Ti3Mo3Sb2 [R32, rhombohedral] was studied in HSE06 hybrid DFT, where its formation enthalpy equals -0.40 eV/atom.
Al2WO6 [P-31m] was studied in r2SCAN+D3(BJ)-ATM, where its formation enthalpy equals -2.86 eV/atom.